## CaY2Te2Se2 [P2/m, No. 10]
revPBE results
remark: doubtful: it includes the strain energy of another functional's geometry
energy of mixing from CaY2Te4 and CaY2Se4 in the P2/m structure: 4.707 meV/atom

## CaY2Te3Se [Pm, No. 6]
revPBE results
remark: doubtful: it includes the strain energy of another functional's geometry
energy of mixing from CaY2Te4 and CaY2Se4 in the P2/m structure: 9.843 meV/atom